First-principles data

| compound | space group | system | theory | magnetic moment per atom [μB/atom] |
|---|---|---|---|---|
| GdFe2B2 | I4/mmm | - | HISS | 1.95 |
| GeTiTe₃ | R-3 | free-standing 2D crystal, 1 ML | LDA | 0.00 |